Simulation summary

Cd3 Mg2 Se2 Te3 (010) in Imm2, 8.9 Å thick layer
functional: LDA
ionization potential (IP): 5.7 eV

Al2 As3 Ga1 (100) in Pmn2_1, 10.0 Å thick layer
functional: r2SCAN+SOC
electron affinity (EA): 4.3 eV